We ran MACE-MPA-0 (machine-learned potential) on Zr₂PbSrO₆ (Pmm2, #25) and found that its GH is 50.76 GPa, its Young's modulus (Voigt–Reuss–Hill average) is 134.4 GPa, its Hill-averaged Poisson ratio is 0.324, its longitudinal acoustic velocity (polycrystalline average) is 5.551 km s⁻¹, its polycrystalline shear wave velocity is 2.834 km s⁻¹ and its ΘD (elastic) is 382.8 K. We ran PBE on Mo₇Ti (P2/m, #10) (+5.4% shear strain between [100] and [010]) and found that its computed band gap is 0.0 eV.